Computed values

Q: What does HSE06 on r2SCAN geometries give for an H on metal at an O vacancy holding one H (charge +1) in amorphous InGaZnO4 cooled from the melt at 270 K/ps (remark: such values missed their lab check, which had only other elements; a learned potential made the glass; some sites include a lasting rearrangement of the glass)?
A: The size of the quadrupole coupling C_Q of ²H (mean over 24 sites) is 0.063 MHz, the size of the quadrupole coupling C_Q of ²H (lowest of 24 sites) is 0.031 MHz, the size of the quadrupole coupling C_Q of ²H (highest of 24 sites) is 0.090 MHz, the scatter (1σ) of the size of the quadrupole coupling C_Q of ²H (over 24 sites) is 0.015 MHz, the size of the quadrupole coupling C_Q of ²H (mean over the 4 sites where it's bonded to 1 Ga) is 0.077 MHz and the size of the quadrupole coupling C_Q of ²H (mean over the 4 sites where it's bonded to 1 Ga and 1 Zn) is 0.071 MHz.

Q: What does r2SCAN+rVV10 give for interstitial S inside the layer in free-standing monolayer MoS2 (2H) under 2% biaxial tension (remark: the same atoms are lower as another defect; not checked against measurements)?
A: The binding energy of the free neutral atom to the sheet (positive if bound) is -2.25 eV.

Q: What does transition-state theory on rev-vdW-DF2//r2SCAN+rVV10 give for bis(ethylcyclopentadienyl)ruthenium adsorbed on a full inhibitor layer of 1-octanethiol (bound by OctSH → C8H17S* + ½ H2; 6.1 per nm²) on bare Cu(111) (1.48 nm² cell, gas at 10 Pa) (remark: not checked against measurements; with estimated vibrations)?
A: The log10 of the equilibrium fractional coverage by the intact molecule, ignoring reactions (250 °C) is -11.0.

Q: What does HSE06 give for the Ru_i defect in 4H-CSi (in its lowest form at each charge) (remark: not checked against measurements)?
A: The relaxation volume (charge +1, Fermi level at the valence band top) is 12.8 Å³, the relaxation volume (charge +1, Fermi level at the conduction band bottom) is 13.2 Å³, the slope of the formation energy with tensile biaxial strain in the (001) plane (charge +1, Fermi level at the valence band top) is -428 meV/%, the slope of the formation energy with tensile strain under uniaxial stress along [100] (charge +1, Fermi level at the valence band top, minimum over orientations) is -187 meV/% and the slope of the formation energy with tensile strain under uniaxial stress along [100] (charge +1, Fermi level at the valence band top, maximum over orientations) is -134 meV/%.

Q: What does r2SCAN+rVV10 give for one Bi atom on substrate-free monolayer 1H-MoSe2 with a Mo-centred vacancy including three of its first-shell Se atoms (cut from the top face) (where it lands from below) (remark: this method missed its lab check)?
A: The height above the sheet's mid-plane is -2.18 Å.

Q: What does ωB97M-V//ωB97X-D3(BJ) give for the gas-phase dissociative ionization e⁻ + Co(CO)2(NO)(NCMe) → Co(CO)2(NO)⁺ + MeCN + 2 e⁻ (NCMe: acetonitrile) (remark: not checked against measurements; spin-contaminated)?
A: The thermochemical threshold energy at 0 K is 8.14 eV.

Q: What does HSE06 ΔSCF on r2SCAN geometries give for a nearest-neighbor N_i–N_i pair in wurtzite AlN (P63mc) (charge -2, atom: Al with 5 N at 1.77 to 2.15 Å, 1.8 Å from the defect) (remark: such values missed their lab check, which had only other elements)?
A: The core-level Al 2p binding-energy shift (relative to the perfect crystal) is -1.76 eV.

Task: estimate the r2SCAN-D4//ωB97X-D3(BJ) result for dissociative electron attachment to gas-phase MoOFCl yielding MoOF⁻ + Cl (remark: not checked against measurements).
Answer: thermochemical threshold energy at 0 K 3.31 eV

Q: What does r2SCAN give for B4Nb3 (Immm) (r2SCAN structure, axes a < b < c)?
A: The ballistic conductance per area (across the (111) plane) is 0.729 ×10¹⁵ S/m².

Task: estimate the r2SCAN-D4//ωB97X-D3(BJ) result for gaseous Ru(CO) (name: carbonylruthenium) (remark: the singlet is spin-contaminated, so the true gap is probably about twice this).
Answer: electronic energy of the singlet relative to the triplet 0.36 eV

Q: What does B2GP-PLYP-D3(BJ)//ωB97X-D3(BJ) give for the OH⁺ + CO + 2e⁻ fragmentation channel of gas-phase HOCO under electron impact (parent molecule: hydroxyformyl radical) (remark: not checked against measurements)?
A: The thermochemical threshold energy at 0 K is 14.00 eV.

Q: What does detailed balance with unit sticking on r2SCAN+rVV10//rev-vdW-DF2 give for the MoI4 adsorbate on Mo(321) (remark: the same calculation in rev-vdW-DF2 missed its lab check on binding energies; some starts fell apart, so it may be short-lived)?
A: The log10 of the desorption rate constant in s⁻¹ (200 °C) is -57.4, the log10 of the desorption rate constant in s⁻¹ (300 °C) is -44.2 and the log10 of the desorption rate constant in s⁻¹ (400 °C) is -34.9.

Task: estimate the r2SCAN+rVV10 result for the reaction NH2* + aniline → NHPh* + NH3 on amorphous Si2N2O substrate exposing 1.7 NH2, 3.4 OH and 3.4 NH sites per square nanometer (1.18 nm² cell) (remark: its edge-sharing tetrahedra may be unusually reactive; one patch of a glass that a learned potential made; the slab has a lower form).
Answer: length of the new Si-N bond in the product 1.72 Å

Q: What does HSE06 + Boltzmann transport with a constant relaxation time give for Cs (Fm-3m) (r2SCAN structure) (remark: the same calculation in r2SCAN missed its lab check on Hall coefficients for a constant mean free path)?
A: The ordinary weak-field Hall coefficient at 295 K (negative if electron-like) is -7.33 ×10⁻¹⁰ m³/C.

Q: What does rev-vdW-DF2 on r2SCAN+rVV10 geometries give for isolated Mo atom on a suspended pristine GaS monolayer (remark: not checked against measurements; the top is a crossing of two electronic states; a trap on the path costs more to leave; the highest hop lies on one face, not in the crossing; assumes that the spin changes freely)?
A: The barrier to pass through the sheet from where it lands is 0.16 eV.

Task: estimate the PBEsol result for P at the fcc Rh Σ7 (321)[-111] symmetric tilt GB (one solute atom per 0.81 nm²) (remark: only its sign in r2SCAN was checked against measurements).
Answer: Rice-Wang change in the work of separation per solute atom (negative if embrittling) (solute left where the cleavage finds it) -0.90 eV